Calculated properties

monoclinic Al7BN8 [Cm, no. 8], Sr substitutional on B (Sr_B), ordered phase of the alloy | r2SCAN meta-GGA | minimum Sr–N interatomic distance in charge state 0: 2.34 Å | displacement of Sr from the lattice site in charge state 0: 0.10 Å | minimum Sr–N interatomic distance in charge state -1: 2.34 Å | displacement of Sr from the lattice site in charge state -1: 0.15 Å